DFT results

amorphous In-Ga-Zn oxide (In:Ga:Zn = 1:3:2), Ga atom (bonded to 4 O; 3.47 Å from the defect) at an O vacancy (charge 0; the missing O was bonded to 2 In and 1 Ga; nearest metals In at 1.3 Å, In at 1.8 Å, Ga at 2.9 Å, Zn at 3.3 Å and Zn at 3.5 Å) by r2SCAN meta-GGA (remark: not checked against measurements; a learned potential made the glass; with the core hole its sign may differ) → initial-state gallium 1s core-electron binding energy minus its mean value in the film without defects -0.24 eV, initial-state contribution to the Ga 1s binding energy shift, referenced to the same atom with no defect present -0.19 eV
amorphous Ga-Zn oxide (Ga:Zn = 1:2), Ga atom (bonded to 4 O; 2.40 Å from the defect) at interstitial H (charge -1; as H on metal; nearest metals Ga at 1.6 Å, Ga at 2.4 Å, Zn at 3.0 Å, Zn at 3.2 Å and Zn at 3.3 Å) by r2SCAN meta-GGA (remark: not checked against measurements; a learned potential made the glass; usually not the lowest form at this charge; includes a lasting rearrangement of the glass; without the cell's charged background, about 0.2 eV higher per unit of positive charge; with the core hole its sign may differ) → initial-state gallium 1s core-electron binding energy minus its mean value in the film without defects 0.19 eV, initial-state contribution to the Ga 1s binding energy shift, referenced to the same atom with no defect present 0.03 eV
a-InGaZnO4 (low density, 5.53 g/cc), Ga atom (bonded to 4 O; to 5 O without the defect; 2.26 Å from the defect) at an O vacancy (charge +2; the missing O was bonded to 1 In, 1 Ga and 2 Zn; nearest metals Zn at 1.5 Å, Ga at 2.3 Å, In at 2.4 Å, Ga at 3.2 Å and Zn at 3.3 Å) by r2SCAN meta-GGA (remark: not checked against measurements; a learned potential made the glass; without the cell's charged background, about 0.2 eV higher per unit of positive charge; with the core hole its sign may differ) → initial-state gallium 1s core-electron binding energy minus its mean value in the film without defects -0.46 eV, initial-state contribution to the Ga 1s binding energy shift, referenced to the same atom with no defect present -0.38 eV
amorphous Ga-Zn mixed oxide with a molar Ga-to-Zn ratio of 1:1, Ga atom (bonded to 4 O; 3.89 Å from the defect) at interstitial H (charge +1; as a hydroxyl; nearest metals Ga at 2.4 Å, Zn at 2.5 Å, Ga at 2.6 Å, Zn at 3.1 Å and Zn at 3.1 Å) by r2SCAN meta-GGA (remark: not checked against measurements; a learned potential made the glass; includes a lasting rearrangement of the glass; without the cell's charged background, about 0.2 eV higher per unit of positive charge; with the core hole its sign may differ) → initial-state gallium 1s core-electron binding energy minus its mean value in the film without defects 0.06 eV, initial-state contribution to the Ga 1s binding energy shift, referenced to the same atom with no defect present 0.09 eV
amorphous Ga-Zn mixed oxide with a molar Ga-to-Zn ratio of 5:1, Ga atom (bonded to 5 O; 3.38 Å from the defect) at an O vacancy (charge +2; the missing O was bonded to 2 Ga and 1 Zn; nearest metals Ga at 1.6 Å, Ga at 2.4 Å, Zn at 2.8 Å, Ga at 3.4 Å and Ga at 3.6 Å) by r2SCAN meta-GGA (remark: not checked against measurements; a learned potential made the glass; without the cell's charged background, about 0.2 eV higher per unit of positive charge; with the core hole its sign may differ) → initial-state gallium 1s core-electron binding energy minus its mean value in the film without defects 0.08 eV, initial-state contribution to the Ga 1s binding energy shift, referenced to the same atom with no defect present 0.23 eV
amorphous 2:3:1 indium-gallium-zinc oxide, Ga atom (with a share of the trapped electrons; neighbours O at 1.88, 1.91 and 1.95 Å; nearest metal In at 2.65 Å; 1.81 Å from the defect) at an O vacancy (charge 0; the missing O was bonded to 1 In and 2 Ga; nearest metals In at 1.3 Å, Ga at 1.8 Å, Ga at 2.4 Å, In at 3.3 Å and Zn at 3.5 Å) by r2SCAN meta-GGA (remark: not checked against measurements; a learned potential made the glass; with the core hole its sign may differ) → initial-state gallium 1s core-electron binding energy minus its mean value in the film without defects 0.11 eV, initial-state contribution to the Ga 1s binding energy shift, referenced to the same atom with no defect present 0.15 eV
amorphous 3:2:1 indium-gallium-zinc oxide, Ga atom (bonded to 4 O; 3.70 Å from the defect) at an O vacancy (charge +2; the missing O was bonded to 1 In, 1 Ga and 2 Zn; nearest metals In at 2.2 Å, Zn at 2.3 Å, Ga at 2.5 Å, Zn at 2.6 Å and In at 3.6 Å) by r2SCAN meta-GGA (remark: not checked against measurements; a learned potential made the glass; includes a lasting rearrangement of the glass; without the cell's charged background, about 0.2 eV higher per unit of positive charge; with the core hole its sign may differ) → initial-state gallium 1s core-electron binding energy minus its mean value in the film without defects 0.37 eV, initial-state contribution to the Ga 1s binding energy shift, referenced to the same atom with no defect present -0.08 eV
amorphous In-Ga oxide (In:Ga = 1:5), Ga atom (bonded to 4 O; 3.19 Å from the defect) at an O vacancy (charge +2; the missing O was bonded to 4 Ga; nearest metals Ga at 2.1 Å, Ga at 2.3 Å, Ga at 2.4 Å, Ga at 2.7 Å and Ga at 3.1 Å) by r2SCAN meta-GGA (remark: not checked against measurements; a learned potential made the glass; includes a lasting rearrangement of the glass; without the cell's charged background, about 0.2 eV higher per unit of positive charge; with the core hole its sign may differ) → initial-state gallium 1s core-electron binding energy minus its mean value in the film without defects 0.52 eV, initial-state contribution to the Ga 1s binding energy shift, referenced to the same atom with no defect present 0.10 eV
amorphous 1:2:1 indium-gallium-zinc oxide, Ga atom (bonded to 4 O; 2.40 Å from the defect) at an O vacancy holding two H (charge +2; as one H on metal and a hydroxyl; the missing O was bonded to 1 In, 1 Ga and 1 Zn; nearest metals Zn at 1.9 Å, Ga at 2.1 Å, In at 2.9 Å, Ga at 3.3 Å and Ga at 3.3 Å) by r2SCAN meta-GGA (remark: not checked against measurements; a learned potential made the glass; without the cell's charged background, about 0.2 eV higher per unit of positive charge; with the core hole its sign may differ) → initial-state gallium 1s core-electron binding energy minus its mean value in the film without defects 0.27 eV, initial-state contribution to the Ga 1s binding energy shift, referenced to the same atom with no defect present 0.45 eV
amorphous In-Ga-Zn oxide (In:Ga:Zn = 2:1:2), Ga atom (bonded to 4 O; 3.21 Å from the defect) at an O vacancy holding two H (charge +2; as one H on metal and a hydroxyl; the missing O was bonded to 1 In, 1 Ga and 1 Zn; nearest metals Ga at 1.7 Å, In at 2.3 Å, Zn at 2.4 Å, In at 3.3 Å and Zn at 3.4 Å) by r2SCAN meta-GGA (remark: not checked against measurements; a learned potential made the glass; without the cell's charged background, about 0.2 eV higher per unit of positive charge; with the core hole its sign may differ) → initial-state gallium 1s core-electron binding energy minus its mean value in the film without defects 0.41 eV, initial-state contribution to the Ga 1s binding energy shift, referenced to the same atom with no defect present 0.09 eV
amorphous Ga-Zn oxide (Ga:Zn = 2:1), Ga atom (bonded to 4 O; 3.34 Å from the defect) at interstitial H (charge +1; as a hydroxyl; nearest metals Ga at 2.4 Å, Ga at 2.4 Å, Ga at 2.6 Å, Ga at 2.9 Å and Ga at 2.9 Å) by r2SCAN meta-GGA (remark: not checked against measurements; a learned potential made the glass; includes a lasting rearrangement of the glass; without the cell's charged background, about 0.2 eV higher per unit of positive charge; with the core hole its sign may differ) → initial-state gallium 1s core-electron binding energy minus its mean value in the film without defects -0.14 eV, initial-state contribution to the Ga 1s binding energy shift, referenced to the same atom with no defect present -0.14 eV
amorphous Ga2O3 (a-Ga2O3), Ga atom (with a share of the trapped electrons; neighbours O at 1.87, 1.88 and 1.91 Å; nearest metal Ga at 2.40 Å; 3.31 Å from the defect) at interstitial H (charge -1; as a hydroxyl; nearest metals Ga at 2.3 Å, Ga at 2.3 Å, Ga at 2.4 Å, Ga at 2.5 Å and Ga at 2.9 Å) by r2SCAN meta-GGA (remark: not checked against measurements; a learned potential made the glass; metals trap two of the electrons; includes a lasting rearrangement of the glass; without the cell's charged background, about 0.2 eV higher per unit of positive charge; with the core hole its sign may differ) → initial-state gallium 1s core-electron binding energy minus its mean value in the film without defects -0.22 eV, initial-state contribution to the Ga 1s binding energy shift, referenced to the same atom with no defect present 0.10 eV
amorphous In-Ga mixed oxide with a molar In-to-Ga ratio of 1:2, Ga atom (bonded to 4 O; to 5 O without the defect; 2.47 Å from the defect) at interstitial H (charge -1; as a hydroxyl; nearest metals Ga at 2.4 Å, Ga at 2.5 Å, Ga at 2.5 Å, In at 2.9 Å and Ga at 3.2 Å) by r2SCAN meta-GGA (remark: not checked against measurements; a learned potential made the glass; metals trap two of the electrons, and in HSE06 such forms are almost never as stable as charge +1; without the cell's charged background, about 0.2 eV higher per unit of positive charge; with the core hole its sign may differ) → initial-state gallium 1s core-electron binding energy minus its mean value in the film without defects 0.30 eV, initial-state contribution to the Ga 1s binding energy shift, referenced to the same atom with no defect present -0.07 eV
amorphous In-Ga mixed oxide with a molar In-to-Ga ratio of 1:1, Ga atom (with a share of the trapped electrons; neighbours O at 1.82, 1.99, 2.01 and 2.09 Å; nearest metal Ga at 2.40 Å; 2.59 Å from the defect) at interstitial H (charge -1; as a hydroxyl; nearest metals Ga at 2.6 Å, In at 2.6 Å, In at 2.6 Å, Ga at 3.1 Å and In at 3.2 Å) by r2SCAN meta-GGA (remark: not checked against measurements; a learned potential made the glass; it may ionize in a larger cell; metals trap two of the electrons, and in HSE06 such forms are almost never as stable as charge +1; includes a lasting rearrangement of the glass; without the cell's charged background, about 0.2 eV higher per unit of positive charge; with the core hole its sign may differ) → initial-state gallium 1s core-electron binding energy minus its mean value in the film without defects -0.37 eV, initial-state contribution to the Ga 1s binding energy shift, referenced to the same atom with no defect present -0.30 eV
amorphous 5:1:3 indium-gallium-zinc oxide, Ga atom (bonded to 4 O; 3.62 Å from the defect) at an O vacancy (charge +2; the missing O was bonded to 2 In and 2 Zn; nearest metals In at 2.3 Å, In at 2.5 Å, Zn at 2.5 Å, Zn at 2.7 Å and Zn at 2.8 Å) by r2SCAN meta-GGA (remark: not checked against measurements; a learned potential made the glass; includes a lasting rearrangement of the glass; without the cell's charged background, about 0.2 eV higher per unit of positive charge; with the core hole its sign may differ) → initial-state gallium 1s core-electron binding energy minus its mean value in the film without defects -0.23 eV, initial-state contribution to the Ga 1s binding energy shift, referenced to the same atom with no defect present -0.14 eV
amorphous 1:4:1 indium-gallium-zinc oxide, Ga atom (bonded to 5 O; 3.52 Å from the defect) at interstitial H (charge +1; as a hydroxyl; nearest metals Ga at 2.2 Å, Zn at 2.4 Å, Ga at 2.7 Å, In at 2.8 Å and In at 2.9 Å) by r2SCAN meta-GGA (remark: not checked against measurements; a learned potential made the glass; without the cell's charged background, about 0.2 eV higher per unit of positive charge; with the core hole its sign may differ) → initial-state gallium 1s core-electron binding energy minus its mean value in the film without defects 0.03 eV, initial-state contribution to the Ga 1s binding energy shift, referenced to the same atom with no defect present 0.09 eV